First-principles data

Crystal & Space group & Case & Functional & Remark & Result \\
\hline
kesterite-type Cu2ZnSnSe4 & - & Pd on the Sn site (Pd_Sn), substituted fraction x = 1/4 & HSE06 & doubtful: it includes the strain energy of another functional's geometry & substitution energy 2.20 eV \\
RhNi4Cu4 & I4/mmm, No. 139 & (001) surface, slab thickness = 7.0 Å & GGA-PBEsol & - & surface energy 2.31 J/m2 \\